DFT results

Crystal  Space group  Method  Remark  E_f [eV per atom]
half-Heusler TiIrSb  F-43m  PET-OMAD-S+D3(BJ) (machine-learned potential)  -  -0.77
CuInCl4  I-4  PBEsol  -  -0.89
Mo4Al  I4/m  rev-vdW-DF2  doubtful: it includes the strain energy of another functional's geometry  -0.11
YAgS2  P-421m  r²SCAN+rVV10  -  -1.63
ordered WSnTe2.5Se1.5  Pm  HSE06  doubtful: it includes the strain energy of another functional's geometry  -0.07
Sr2LuAsO6  C2/m  PBEsol  -  -2.70
CsK2Ac3Te6  C2/m  r²SCAN  -  -1.78
BaAuIn2Si  I4mm  HSE06  -  -0.49
BiP3S6  P21/m  LDA  doubtful: it includes the strain energy of another functional's geometry  -0.19
Rh3Al  Pm-3m  HSE06  -  -0.60
AuAg4In  P3m1  AM05  -  0.02
TaRu3Al2  P4/mmm  LDA  -  -0.65
Ga2S2Se  Imm2  r²SCAN  -  -0.77
ordered Cd0.875Hg0.125Te  P3m1  PET-MAD-S 1.6 (machine-learned potential)  -  -0.53
In5Zn  Cmmm  r²SCAN  -  0.07
Ru3ZnAl4  Pmmm  TM  doubtful: it includes the strain energy of another functional's geometry  -0.57